Calculated properties

Compound & Symmetry & Case & Theory & Remark & Result \\
\hline
NiPt$_{2}$W & - & (100)-cut slab, thickness ≈ 10 Å, indexed as {110} in the underlying tetragonal cell, Mn substituted for the outermost Ni & DFT (r2SCAN) & - & work function φ 4.94 eV \\
tetragonal In$_{2}$ZnPt$_{9}$ & P4/mmm & silver-for-indium substitution (AgIn), 1/4 substitution & HSE12s & - & density of states within about 0.4 eV of the Fermi energy 0.623 states/eV per atom \\
Mn2Co4AlGe & R-3m & Cd substituting for Mn, 1 in 8 & r2SCAN+rVV10 & - & density of states within about 0.4 eV of the Fermi energy 0.512 states/eV per atom; spin polarisation of the electronic states near the Fermi level 13.26 %; total spin magnetic moment of the cell 36.7 Bohr magnetons; max. atomic spin moment m$_{s}$ 3.208 Bohr magnetons \\
TaMoO4 & Cmmm & (100) surface, 6.9 Å film & hybrid DFT (HSE06) & doubtful: it includes the strain energy of another functional's geometry & surface energy γ 0.86 J m⁻² \\